Relaxed structures from a DFT study of Ge on Ir's site at the 1/2⟨110⟩ 60° dislocation in Ir (Fm-3m)

They can include metastable forms and reference structures, such as a clean host or a free molecule. Learned potentials proposed many of the starting structures, and made any amorphous part.

The defect in the dipole's cell (GeIr629), relaxed in PBEsol with the first 429 atoms held:
630
Lattice="41.2196 0 -0.6772 1.2199 26.5685 0.7014 0 0 8.1259" pbc="T T T"
Ir 29.19 1.041 -0.292
Ir 24.336 1.26 -0.314
Ir 26.027 3.374 -0.24
Ir 27.737 5.492 -0.171
Ir 22.82 5.698 -0.175
Ir 24.94 7.872 -0.109
Ir 20.484 8.04 -0.073
Ir 26.536 10.019 -0.053
Ir 41.806 18.627 -0.056
Ir 16.011 7.983 0.024
Ir 21.998 10.23 -0.01
Ir 28.119 12.183 -0.007
Ir 23.564 12.403 0.025
Ir 29.71 14.351 0.036
Ir 17.475 10.246 0.074
Ir 19.005 12.484 0.07
Ir 25.146 14.57 0.064
Ir 15.953 14.682 0.139
Ir 20.551 14.695 0.09
Ir 31.289 16.51 0.081
Ir 26.728 16.74 0.107
Ir 22.118 16.889 0.12
Ir 37.31 18.581 0.092
Ir 32.864 18.65 0.14
Ir 12.946 10.178 0.213
Ir 14.444 12.432 0.158
Ir 11.351 14.57 0.23
Ir 28.342 18.902 0.157
Ir 23.715 19.074 0.159
Ir 35.217 20.875 0.216
Ir 30.177 21.048 0.21
Ir 25.382 21.24 0.206
Ir 11.497 7.925 0.259
Ir 9.859 12.287 0.304
Ir 40.238 20.882 0.269
Ir 36.831 23.016 0.337
Ir 31.897 23.159 0.285
Ir 27.056 23.379 0.269
Ir 28.732 25.497 0.338
Ir 23.893 25.694 0.313
Ir 8.376 9.992 0.387
Ir 6.76 14.384 0.36
Ir 3.665 16.476 0.445
Ir 33.594 25.281 0.363
Ir 41.779 23.073 0.463
Ir 7.292 1.122 0.678
Ir 8.803 3.365 0.669
Ir 10.305 5.602 0.677
Ir 12.145 1.304 0.775
Ir 17.028 1.386 0.948
Ir 13.699 3.519 0.879
Ir 21.9 1.357 1.022
Ir 18.641 3.585 1.041
Ir 26.766 1.15 1.052
Ir 28.447 3.265 1.122
Ir 23.597 3.489 1.104
Ir 15.245 5.711 1.092
Ir 25.317 5.599 1.183
Ir 20.22 5.746 1.175
Ir 27.206 7.746 1.238
Ir 18.258 8.008 1.315
Ir 22.705 7.995 1.259
Ir 24.265 10.141 1.319
Ir 3.972 20.985 1.343
Ir 19.733 10.259 1.379
Ir 25.842 12.299 1.363
Ir 21.284 12.469 1.398
Ir 27.432 14.466 1.405
Ir 22.851 14.649 1.43
Ir 39.549 18.618 1.397
Ir 5.482 23.209 1.39
Ir 6.988 25.452 1.382
Ir 13.752 7.978 1.495
Ir 15.216 10.219 1.49
Ir 16.726 12.467 1.462
Ir 13.652 14.636 1.533
Ir 18.251 14.704 1.465
Ir 29.015 16.632 1.451
Ir 24.428 16.827 1.468
Ir 15.171 16.891 1.512
Ir 19.802 16.921 1.481
Ir 35.088 18.574 1.476
Ir 30.62 18.785 1.506
Ir 12.038 19.034 1.535
Ir 26.037 19 1.513
Ir 16.707 19.131 1.51
Ir 21.382 19.122 1.511
Ir 8.789 21.141 1.481
Ir 13.537 21.285 1.504
Ir 18.272 21.353 1.531
Ir 10.291 23.387 1.456
Ir 15.081 23.522 1.514
Ir 11.82 25.629 1.454
Ir 12.154 12.372 1.579
Ir 9.054 14.484 1.645
Ir 10.546 16.768 1.584
Ir 7.398 18.868 1.626
Ir 32.638 20.94 1.566
Ir 37.769 20.859 1.583
Ir 27.77 21.151 1.564
Ir 23.007 21.306 1.554
Ir 29.471 23.274 1.63
Ir 24.653 23.467 1.613
Ir 19.867 23.557 1.579
Ir 16.652 25.742 1.564
Ir 21.483 25.749 1.647
Ir 9.222 7.81 1.74
Ir 10.664 10.097 1.656
Ir 7.565 12.187 1.735
Ir 5.95 16.577 1.71
Ir 39.316 23.04 1.737
Ir 34.341 23.053 1.656
Ir 31.159 25.386 1.703
Ir 26.309 25.604 1.682
Ir 2.84 18.652 1.851
Ir 9.719 1.218 2.072
Ir 11.224 3.461 2.081
Ir 14.583 1.353 2.225
Ir 19.468 1.397 2.347
Ir 16.165 3.555 2.34
Ir 12.782 5.647 2.277
Ir 29.19 1.041 2.416
Ir 24.336 1.26 2.395
Ir 21.138 3.581 2.435
Ir 1.477 20.935 2.418
Ir 26.027 3.374 2.469
Ir 27.737 5.492 2.538
Ir 17.706 5.741 2.507
Ir 22.82 5.698 2.534
Ir 24.94 7.872 2.6
Ir 20.484 8.04 2.636
Ir 16.011 7.983 2.732
Ir 26.536 10.019 2.656
Ir 21.998 10.23 2.698
Ir 28.119 12.183 2.702
Ir 23.564 12.403 2.733
Ir 29.71 14.351 2.745
Ir 41.806 18.627 2.653
Ir 3.046 23.114 2.665
Ir 17.475 10.246 2.783
Ir 19.005 12.484 2.778
Ir 25.146 14.57 2.772
Ir 15.953 14.682 2.848
Ir 20.551 14.695 2.799
Ir 31.289 16.51 2.79
Ir 26.728 16.74 2.816
Ir 17.486 16.921 2.847
Ir 22.118 16.889 2.828
Ir 37.31 18.581 2.8
Ir 32.864 18.65 2.849
Ir 6.395 21.055 2.807
Ir 11.166 21.22 2.848
Ir 7.888 23.301 2.78
Ir 12.688 23.464 2.837
Ir 9.407 25.544 2.772
Ir 12.946 10.178 2.922
Ir 14.444 12.432 2.867
Ir 11.351 14.57 2.938
Ir 12.857 16.839 2.896
Ir 28.342 18.902 2.866
Ir 9.711 18.96 2.923
Ir 14.371 19.093 2.871
Ir 19.045 19.142 2.863
Ir 23.715 19.074 2.867
Ir 35.217 20.875 2.925
Ir 30.177 21.048 2.919
Ir 25.382 21.24 2.915
Ir 15.905 21.333 2.87
Ir 20.639 21.343 2.898
Ir 17.475 23.554 2.904
Ir 14.233 25.7 2.857
Ir 11.497 7.925 2.968
Ir 9.859 12.287 3.013
Ir 8.244 16.68 2.993
Ir 40.238 20.882 2.977
Ir 36.831 23.016 3.045
Ir 31.897 23.159 2.993
Ir 27.056 23.379 2.977
Ir 22.258 23.529 2.953
Ir 28.732 25.497 3.046
Ir 23.893 25.694 3.022
Ir 19.07 25.762 2.969
Ir 8.376 9.992 3.096
Ir 6.76 14.384 3.069
Ir 5.106 18.754 3.079
Ir 33.594 25.281 3.072
Ir 3.665 16.476 3.154
Ir 41.779 23.073 3.171
Ir 7.292 1.122 3.386
Ir 8.803 3.365 3.377
Ir 10.305 5.602 3.386
Ir 12.145 1.304 3.484
Ir 13.699 3.519 3.587
Ir 17.028 1.386 3.657
Ir 21.9 1.357 3.731
Ir 18.641 3.585 3.749
Ir 26.766 1.15 3.761
Ir 28.447 3.265 3.831
Ir 23.597 3.489 3.813
Ir 15.245 5.711 3.801
Ir 25.317 5.599 3.892
Ir 20.22 5.746 3.883
Ir 27.206 7.746 3.947
Ir 18.258 8.008 4.023
Ir 22.705 7.995 3.968
Ir 24.265 10.141 4.028
Ir 19.733 10.259 4.088
Ir 25.842 12.299 4.071
Ir 21.284 12.469 4.106
Ir 27.432 14.466 4.114
Ir 22.851 14.649 4.139
Ir 39.549 18.618 4.106
Ir 3.972 20.985 4.051
Ir 5.482 23.209 4.098
Ir 6.988 25.452 4.091
Ir 13.752 7.978 4.203
Ir 15.216 10.219 4.199
Ir 16.726 12.467 4.17
Ir 13.652 14.636 4.241
Ir 18.251 14.704 4.174
Ir 29.015 16.632 4.16
Ir 24.428 16.827 4.177
Ir 15.171 16.891 4.221
Ir 19.802 16.921 4.19
Ir 35.088 18.574 4.184
Ir 30.62 18.785 4.215
Ir 12.038 19.034 4.244
Ir 26.037 19 4.222
Ir 16.707 19.132 4.218
Ir 21.382 19.122 4.219
Ir 8.789 21.141 4.19
Ir 13.537 21.285 4.213
Ir 18.272 21.353 4.239
Ir 10.291 23.387 4.164
Ir 15.081 23.522 4.222
Ir 11.82 25.629 4.163
Ir 12.154 12.372 4.288
Ir 10.546 16.768 4.292
Ir 7.398 18.868 4.335
Ir 32.638 20.94 4.275
Ir 37.769 20.859 4.292
Ir 27.77 21.151 4.273
Ir 23.007 21.306 4.263
Ir 29.471 23.274 4.339
Ir 24.653 23.467 4.322
Ir 19.867 23.557 4.287
Ir 16.652 25.742 4.273
Ir 9.222 7.81 4.449
Ir 10.664 10.097 4.365
Ir 7.565 12.187 4.444
Ir 9.054 14.484 4.353
Ir 5.95 16.577 4.419
Ir 39.316 23.04 4.446
Ir 34.341 23.053 4.365
Ir 31.159 25.386 4.411
Ir 26.309 25.604 4.39
Ir 21.483 25.749 4.355
Ir 2.84 18.652 4.56
Ir 9.719 1.218 4.78
Ir 11.224 3.461 4.79
Ir 14.583 1.353 4.933
Ir 16.165 3.555 5.048
Ir 12.782 5.647 4.985
Ir 29.19 1.041 5.125
Ir 24.336 1.26 5.103
Ir 19.468 1.397 5.056
Ir 21.138 3.581 5.144
Ir 1.477 20.935 5.127
Ir 26.027 3.374 5.178
Ir 27.737 5.492 5.246
Ir 17.706 5.741 5.216
Ir 22.82 5.698 5.243
Ir 24.94 7.872 5.308
Ir 20.484 8.04 5.344
Ir 16.011 7.983 5.441
Ir 26.536 10.019 5.365
Ir 21.998 10.23 5.407
Ir 28.119 12.183 5.411
Ir 23.564 12.403 5.442
Ir 41.806 18.627 5.361
Ir 3.046 23.114 5.374
Ir 17.475 10.246 5.492
Ir 19.005 12.484 5.487
Ir 29.71 14.351 5.454
Ir 25.146 14.57 5.481
Ir 20.551 14.695 5.508
Ir 31.289 16.51 5.499
Ir 26.728 16.74 5.525
Ir 22.118 16.889 5.537
Ir 37.31 18.581 5.509
Ir 6.395 21.055 5.516
Ir 7.888 23.301 5.489
Ir 12.688 23.464 5.546
Ir 9.407 25.544 5.481
Ir 12.946 10.178 5.63
Ir 14.444 12.432 5.576
Ir 11.351 14.57 5.647
Ir 15.953 14.682 5.556
Ir 12.857 16.839 5.605
Ir 17.486 16.921 5.556
Ir 32.864 18.65 5.557
Ir 28.342 18.902 5.574
Ir 9.711 18.96 5.631
Ir 14.371 19.093 5.58
Ir 19.045 19.142 5.572
Ir 23.715 19.074 5.576
Ir 35.217 20.875 5.634
Ir 30.177 21.048 5.628
Ir 11.166 21.22 5.557
Ir 25.382 21.24 5.623
Ir 15.905 21.333 5.579
Ir 20.639 21.343 5.607
Ir 17.475 23.554 5.613
Ir 14.233 25.7 5.565
Ir 11.497 7.925 5.676
Ir 9.859 12.287 5.722
Ir 8.244 16.68 5.702
Ir 40.238 20.882 5.686
Ir 31.897 23.159 5.702
Ir 27.056 23.379 5.686
Ir 22.258 23.529 5.662
Ir 23.893 25.694 5.73
Ir 19.07 25.762 5.678
Ir 8.376 9.992 5.804
Ir 6.76 14.384 5.778
Ir 5.106 18.754 5.788
Ir 36.831 23.016 5.754
Ir 33.594 25.281 5.78
Ir 28.732 25.497 5.755
Ir 3.665 16.476 5.862
Ir 41.779 23.073 5.88
Ir 7.292 1.122 6.095
Ir 8.803 3.365 6.086
Ir 10.305 5.602 6.094
Ir 12.145 1.304 6.192
Ir 13.699 3.519 6.296
Ir 17.028 1.386 6.366
Ir 21.9 1.357 6.439
Ir 26.766 1.15 6.47
Ir 28.447 3.265 6.539
Ir 23.597 3.489 6.521
Ir 18.641 3.585 6.458
Ir 15.245 5.711 6.509
Ir 25.317 5.599 6.6
Ir 20.22 5.746 6.592
Ir 27.206 7.746 6.655
Ir 18.258 8.008 6.732
Ir 22.705 7.995 6.677
Ir 24.265 10.141 6.737
Ir 19.733 10.259 6.796
Ir 25.842 12.299 6.78
Ir 21.284 12.469 6.815
Ir 27.432 14.466 6.823
Ir 22.851 14.649 6.848
Ir 39.549 18.618 6.814
Ir 3.972 20.985 6.76
Ir 5.482 23.209 6.807
Ir 6.988 25.452 6.799
Ir 13.752 7.978 6.912
Ir 15.216 10.219 6.908
Ir 16.726 12.467 6.879
Ir 18.251 14.704 6.882
Ir 29.015 16.632 6.869
Ir 24.428 16.827 6.886
Ir 15.171 16.891 6.929
Ir 19.802 16.921 6.899
Ir 35.088 18.574 6.893
Ir 30.62 18.785 6.923
Ir 26.037 19 6.931
Ir 16.707 19.132 6.927
Ir 21.382 19.122 6.928
Ir 8.789 21.141 6.899
Ir 13.537 21.285 6.922
Ir 18.272 21.353 6.948
Ir 10.291 23.387 6.873
Ir 15.081 23.522 6.931
Ir 11.82 25.629 6.871
Ir 12.154 12.372 6.997
Ir 13.652 14.636 6.95
Ir 10.546 16.768 7.001
Ir 7.398 18.868 7.043
Ir 12.038 19.034 6.952
Ir 32.638 20.94 6.983
Ir 37.769 20.859 7.001
Ir 27.77 21.151 6.981
Ir 23.007 21.306 6.971
Ir 29.471 23.274 7.048
Ir 24.653 23.467 7.03
Ir 19.867 23.557 6.996
Ir 16.652 25.742 6.982
Ir 10.664 10.097 7.074
Ir 9.054 14.484 7.062
Ir 5.95 16.577 7.128
Ir 34.341 23.053 7.074
Ir 31.159 25.386 7.12
Ir 26.309 25.604 7.099
Ir 21.483 25.749 7.064
Ir 9.222 7.81 7.158
Ir 7.565 12.187 7.153
Ir 39.316 23.04 7.155
Ir 2.84 18.652 7.269
Ir 9.719 1.218 7.489
Ir 11.224 3.461 7.498
Ir 14.583 1.353 7.642
Ir 12.782 5.647 7.694
Ir 19.468 1.397 7.765
Ir 16.165 3.555 7.757
Ir 1.477 20.935 7.836
Ir 21.138 3.581 7.852
Ir 17.706 5.741 7.925
Ir 3.046 23.114 8.083
Ir 6.395 21.055 8.225
Ir 7.888 23.301 8.198
Ir 9.407 25.544 8.19
Ir 12.857 16.839 8.313
Ir 17.486 16.921 8.265
Ir 9.711 18.96 8.34
Ir 14.371 19.093 8.289
Ir 19.045 19.142 8.28
Ir 11.166 21.22 8.266
Ir 15.905 21.333 8.287
Ir 20.639 21.343 8.316
Ir 12.688 23.464 8.254
Ir 17.475 23.554 8.321
Ir 14.233 25.7 8.274
Ir 8.244 16.68 8.411
Ir 22.258 23.529 8.371
Ir 19.07 25.762 8.387
Ir 5.106 18.754 8.497
Ir 34.024 0.878 -0.261
Ir 38.848 0.854 -0.192
Ir 35.636 3.049 -0.196
Ir 30.853 3.169 -0.223
Ir 32.511 5.323 -0.163
Ir 40.427 3.065 -0.132
Ir 37.24 5.243 -0.143
Ir 34.146 7.498 -0.118
Ge 38.82 7.457 -0.115
Ir 29.502 7.64 -0.12
Ir 35.739 9.691 -0.084
Ir 40.371 9.712 -0.11
Ir 31.114 9.81 -0.072
Ir 37.293 11.905 -0.063
Ir 38.825 14.131 -0.053
Ir 40.341 16.378 -0.073
Ir 32.693 11.983 -0.032
Ir 34.266 14.157 0.004
Ir 35.823 16.354 0.028
Ir 5.27 12.091 0.448
Ir 38.461 25.213 0.425
Ir 2.275 7.551 0.544
Ir 6.922 7.704 0.469
Ir 3.773 9.811 0.504
Ir 2.169 14.205 0.518
Ir 2.462 0.95 0.603
Ir 3.997 3.19 0.607
Ir 0.756 5.305 0.563
Ir 5.505 5.436 0.587
Ir 0.675 11.96 0.553
Ir 36.431 0.844 1.12
Ir 31.608 0.942 1.074
Ir 33.248 3.097 1.144
Ir 38.035 3.046 1.186
Ir 34.878 5.274 1.199
Ir 39.615 5.257 1.225
Ir 30.13 5.397 1.186
Ir 36.479 7.47 1.239
Ir 41.164 7.498 1.233
Ir 31.815 7.558 1.234
Ir 33.422 9.736 1.277
Ir 38.047 9.697 1.266
Ir 28.818 9.905 1.29
Ir 34.993 11.924 1.309
Ir 39.59 11.916 1.267
Ir 30.401 12.074 1.335
Ir 36.545 14.127 1.334
Ir 41.104 14.163 1.257
Ir 38.083 16.355 1.339
Ir 2.131 25.277 1.271
Ir 31.986 14.24 1.376
Ir 33.558 16.403 1.414
Ir 36.025 25.218 1.743
Ir 6.08 9.895 1.807
Ir 4.466 14.288 1.794
Ir 40.907 25.24 1.844
Ir 0.05 0.883 1.903
Ir 1.6 3.12 1.933
Ir 3.13 5.363 1.928
Ir 4.607 7.619 1.87
Ir 1.463 9.748 1.895
Ir 2.974 12.012 1.862
Ir 1.387 16.412 1.887
Ir 4.875 1.031 1.997
Ir 6.399 3.275 1.99
Ir 7.892 5.522 1.959
Ir 34.019 0.873 2.447
Ir 38.846 0.852 2.515
Ir 35.644 3.058 2.513
Ir 30.853 3.169 2.485
Ir 32.507 5.321 2.545
Ir 40.433 3.062 2.577
Ir 37.252 5.261 2.563
Ir 34.141 7.5 2.592
Ir 38.821 7.47 2.585
Ir 29.503 7.641 2.592
Ir 35.735 9.693 2.628
Ir 40.363 9.696 2.595
Ir 31.112 9.81 2.637
Ir 37.29 11.91 2.65
Ir 40.341 16.379 2.635
Ir 32.692 11.984 2.676
Ir 38.826 14.135 2.656
Ir 34.265 14.159 2.712
Ir 35.823 16.351 2.739
Ir 4.558 25.356 2.693
Ir 38.461 25.213 3.134
Ir 6.921 7.705 3.179
Ir 3.776 9.814 3.211
Ir 5.271 12.091 3.157
Ir 2.173 14.212 3.226
Ir 2.465 0.948 3.312
Ir 3.997 3.191 3.314
Ir 0.759 5.302 3.274
Ir 5.508 5.436 3.295
Ir 2.279 7.549 3.252
Ir 0.67 11.951 3.26
Ir 36.432 0.847 3.828
Ir 31.608 0.943 3.783
Ir 33.252 3.097 3.852
Ir 38.036 3.051 3.895
Ir 34.882 5.276 3.908
Ir 39.617 5.264 3.935
Ir 30.129 5.397 3.894
Ir 36.485 7.472 3.947
Ir 41.158 7.493 3.943
Ir 31.831 7.558 3.943
Ir 33.419 9.741 3.986
Ir 38.048 9.682 3.97
Ir 28.818 9.905 3.999
Ir 34.988 11.924 4.019
Ir 39.59 11.912 3.975
Ir 30.401 12.074 4.043
Ir 36.548 14.111 4.043
Ir 41.105 14.159 3.964
Ir 38.083 16.355 4.048
Ir 2.131 25.278 3.982
Ir 31.986 14.239 4.084
Ir 33.557 16.404 4.123
Ir 6.08 9.894 4.516
Ir 4.466 14.287 4.503
Ir 36.026 25.219 4.452
Ir 0.042 0.898 4.611
Ir 1.607 3.119 4.642
Ir 3.133 5.358 4.637
Ir 4.59 7.618 4.581
Ir 1.46 9.745 4.604
Ir 2.971 12.011 4.569
Ir 1.386 16.411 4.596
Ir 40.909 25.24 4.552
Ir 4.876 1.032 4.705
Ir 6.4 3.274 4.699
Ir 7.892 5.521 4.668
Ir 34.019 0.873 5.154
Ir 38.846 0.851 5.225
Ir 35.644 3.058 5.224
Ir 30.853 3.169 5.194
Ir 40.433 3.061 5.284
Ir 32.507 5.32 5.254
Ir 37.251 5.26 5.278
Ir 34.142 7.5 5.3
Ir 38.822 7.468 5.309
Ir 29.503 7.64 5.296
Ir 35.736 9.692 5.331
Ir 40.362 9.695 5.311
Ir 31.112 9.81 5.346
Ir 40.342 16.378 5.343
Ir 37.291 11.908 5.355
Ir 32.692 11.983 5.387
Ir 38.825 14.136 5.365
Ir 34.265 14.159 5.421
Ir 35.824 16.352 5.443
Ir 4.559 25.356 5.402
Ir 38.462 25.213 5.843
Ir 6.92 7.704 5.884
Ir 3.775 9.814 5.921
Ir 5.27 12.091 5.865
Ir 2.172 14.212 5.934
Ir 2.464 0.948 6.021
Ir 3.997 3.19 6.025
Ir 0.761 5.303 5.976
Ir 5.508 5.435 6.004
Ir 2.281 7.549 5.96
Ir 0.67 11.951 5.972
Ir 36.431 0.844 6.534
Ir 31.607 0.942 6.492
Ir 38.035 3.046 6.604
Ir 33.248 3.096 6.559
Ir 34.878 5.274 6.617
Ir 39.618 5.25 6.639
Ir 30.13 5.397 6.603
Ir 36.477 7.468 6.656
Ir 41.165 7.497 6.652
Ir 31.815 7.558 6.653
Ir 33.422 9.736 6.694
Ir 38.051 9.686 6.683
Ir 28.818 9.905 6.707
Ir 34.993 11.924 6.727
Ir 39.59 11.915 6.685
Ir 41.104 14.164 6.671
Ir 2.129 25.278 6.687
Ir 30.401 12.073 6.752
Ir 36.545 14.128 6.754
Ir 31.986 14.239 6.792
Ir 33.557 16.403 6.831
Ir 38.083 16.355 6.756
Ir 6.08 9.895 7.224
Ir 4.466 14.288 7.212
Ir 36.026 25.218 7.16
Ir 0.05 0.883 7.322
Ir 3.13 5.363 7.345
Ir 4.606 7.619 7.289
Ir 1.463 9.747 7.313
Ir 2.974 12.012 7.276
Ir 1.386 16.411 7.305
Ir 40.907 25.24 7.261
Ir 4.875 1.032 7.414
Ir 1.601 3.119 7.35
Ir 6.399 3.274 7.407
Ir 7.892 5.521 7.376
Ir 4.559 25.356 8.111
